Calculated properties

formula	space group	case	theory	result
Zr5O3	P21	-	r2SCAN meta-GGA	formation energy -2.20 eV/atom
SiS2-type beryllium chloride	-	-	r2SCAN meta-GGA	total magnetic moment per atom 0.00 μB/atom
Mg3Al3N5	P2/m	-	HSE06 hybrid DFT	cell volume per atom 11.1 Å3/atom
CsInO2	I-42d	(110) surface	r²SCAN+rVV10	surface energy per unit area 0.96 J/m²
HoCCl6	P-1	-	r²SCAN+rVV10	cell volume per atom 24.2 Å3/atom
CuTiTaO5	P2_1/c	-	r2SCAN meta-GGA	formation energy -2.65 eV/atom
HfTiON2	Ibca	-	r²SCANh	formation energy -2.28 eV/atom
Be7Sn3Bi2	P-3m1	spin-unpolarized	r²SCAN+rVV10	formation energy 0.17 eV/atom
RuRhInSb4	Cc	-	r²SCAN+rVV10	total magnetic moment per atom 0.00 μB/atom
YRu3P4	P-6m2	-	r²SCAN+rVV10	density 7.17 g cm⁻³; energy relative to the most stable decomposition products 451 meV per atom; cohesive energy 5.35 eV/atom; electronic density of states at the Fermi level N(EF) 0.41 per eV per atom
Be4SiC3	I-4m2	-	AFQMC on cohesion (with the RPA's size correction)	E_coh (AFQMC) 5.37 eV/atom; fraction of the cohesive energy due to electron correlation 29 %
TiVSiO5	C2/c	-	r²SCAN+U	energy of the lowest non-altermagnetic order relative to the lowest altermagnetic order -10.8 meV per magnetic atom
GaAl2MoTe6	P2/c	-	r²SCAN+rVV10	density 6.05 g cm⁻³; energy relative to the most stable decomposition products 174 meV per atom; cohesive energy 3.42 eV/atom; electronic density of states at the Fermi level N(EF) 0.31 per eV per atom
CaCd7Al4As4S8	R3m	-	r²SCAN+rVV10	density 4.22 g cm⁻³; energy relative to the most stable decomposition products 39 meV per atom; cohesive energy 3.48 eV/atom
TiAs	P63/mmc	(10-10) surface	DFT (PBEsol)	surface energy per unit area 1.29 J/m²
MgBe2H6	P2_1	-	r2SCAN meta-GGA	shear modulus of elasticity 26 GPa; modulus of elasticity 59 GPa